Computed values

formula	system	theory	Seebeck coefficient α for a doping density of 1e+18/cm³ at room temperature [uV/K]	Seebeck coefficient α for a doping density of 1e+19/cm³ at room temperature [uV/K]	Seebeck coefficient α for a doping density of 1e+20/cm³ at room temperature [uV/K]
cubic CsPbCl₃	p-type transport	HSE06 + SOC	268	104	30